Calculated properties

We ran optB88-vdW//rev-vdW-DF2 on the reaction BO* → B* + O* on Mo(110) (remark: the same calculation in rev-vdW-DF2 missed its lab check) and found that its activation barrier from the adsorbed reactant is 1.08 eV.
We ran optB88-vdW//rev-vdW-DF2 on the reaction CHNH2* → CNH2* + H* on Ru(10-11) (remark: the same calculation in rev-vdW-DF2 missed its lab check) and found that its activation barrier from the adsorbed reactant is 0.49 eV.